Ga5AlAs6 (Cm), -1% biaxial strain in the (001) plane
functional: PBE
hole effective mass m_h* harmonically averaged over directions: 0.090 m0
energy difference ΔE with respect to the unstrained lattice: 1.916 meV per atom
mean in-plane stress σ_∥ (positive = tensile): -1.274 GPa

ordered In1.5Ga0.5O3 (R3), +0.8% biaxial strain in the (10-10) plane
functional: PBEsol
remark: doubtful
hole effective mass m_h* harmonically averaged over directions: 1.572 m0

ZnCd2Se2Te (P3m1)
functional: GLLB-SC
hole effective mass m_h* harmonically averaged over directions: 0.218 m0

Tl2Li2SnS4 (Ibam)
functional: PBEsol
remark: doubtful
hole effective mass m_h* harmonically averaged over directions: 1.141 m0

Ca2PbZrO6 (Fm-3m)
functional: PBE
remark: doubtful
hole effective mass m_h* harmonically averaged over directions: 1.616 m0

SnC (F-43m), on the lattice of TiC
functional: PBEsol
hole effective mass m_h* harmonically averaged over directions: 0.297 m0
Voigt–Reuss–Hill shear modulus: 81.99 GPa
Young's modulus E in the Hill approximation: 226.7 GPa
elastic stiffness c11: 377.2 GPa
elastic stiffness c12: 293.2 GPa

Sr2WTeO8 (I-4)
functional: PBE
remark: doubtful
hole effective mass m_h* harmonically averaged over directions: 3.375 m0

AcI3 (P63/m)
functional: r²SCAN
remark: doubtful
hole effective mass m_h* harmonically averaged over directions: 0.765 m0

La2ScInO6 (Fm-3m)
functional: PBE
remark: doubtful
hole effective mass m_h* harmonically averaged over directions: 0.850 m0

NaLiNb2O6 (R3), +2% biaxial strain in the (0001) plane, other dimensions held
functional: PBEsol
remark: doubtful
hole effective mass m_h* harmonically averaged over directions: 2.983 m0

Sc2HfO5 (Cmc21), -1.2% uniaxial strain along [100]
functional: PBEsol
remark: doubtful
hole effective mass m_h* harmonically averaged over directions: 1.196 m0

Sr2ScNbO6 (P4/mmm)
functional: PBEsol
remark: doubtful
hole effective mass m_h* harmonically averaged over directions: 1.422 m0

Ba3Ti2SnO9 (Cmmm), -2% biaxial strain in the (001) plane
functional: PBE
remark: doubtful
hole effective mass m_h* harmonically averaged over directions: 1.136 m0

Na2Li2OSe (R-3m)
functional: PBEsol
remark: doubtful
hole effective mass m_h* harmonically averaged over directions: 0.683 m0

W4SSe6Te (Cm), -0.75% biaxial strain in the (100) plane
functional: optB88-vdW
hole effective mass m_h* harmonically averaged over directions: 0.953 m0

Hf3GeO8 (Pmm2), at 6 GPa
functional: PBEsol
remark: doubtful
hole effective mass m_h* harmonically averaged over directions: 1.633 m0

α-NaOH (Cmcm), -0.5% uniaxial strain along [100]
functional: revPBE+D3(BJ)
remark: doubtful
hole effective mass m_h* harmonically averaged over directions: 1.551 m0

ordered MgS0.5Te0.5 (P4/mmm), at 8 GPa
functional: PBE
remark: doubtful
hole effective mass m_h* harmonically averaged over directions: 0.361 m0

Al2Te3 (R3), +4.5% shear strain between [1-100] and [0001]
functional: PBE
remark: doubtful
hole effective mass m_h* harmonically averaged over directions: 0.484 m0

La3Ge2N3O4 (Immm)
functional: PBE
hole effective mass m_h* harmonically averaged over directions: 1.311 m0

Sc2GaN3 (C2/m)
functional: PBE
hole effective mass m_h* harmonically averaged over directions: 0.513 m0

KLiTa2O6 (R3m)
functional: r²SCAN
remark: doubtful
hole effective mass m_h* harmonically averaged over directions: 1.999 m0

rutile ZnF2 (P42/mnm), +3% uniaxial strain along [001], other dimensions held
functional: LDA
remark: doubtful
hole effective mass m_h* harmonically averaged over directions: 3.089 m0

tetragonal Zn3P2
functional: PBE
hole effective mass m_h* harmonically averaged over directions: 0.195 m0